First-principles data

formula	case	method	remark	energy of adsorption before reaction, with negative values for bound states [eV]	reaction energy with both reactants and products at infinite separation [eV]	energy of reaction from isolated reactants to adsorbed products, before any product desorbs [eV]	desorption energy of the gas-phase product [eV]
H-passivated Si(001)-(2×1) with +1.5% biaxial in-plane strain	reaction SiH4(g) + H* → SiH3* + H2(g) (exchange with a surface group; the molecule's Si atom gives one of its own H atoms to the leaving group, and takes the surface's) at a surface Si atom, 2.44 nm² cell	HSE06-D3(BJ)//r2SCAN+rVV10	not checked against measurements	-0.31	-0.28	-0.32	0.04
OH-terminated α-cristobalite SiO2(101), 4.9 single SiOH/nm²	reaction O-MoCl4* + H2 → O-MoHCl3* + HCl (co-reactant's ligand exchange; following O-H* + MoCl5 → O-MoCl4* + HCl; the grafted Mo is bonded to one O of the surface), 1.63 nm² cell	r2SCAN+rVV10	not checked against measurements	-0.07	0.92	0.56	0.36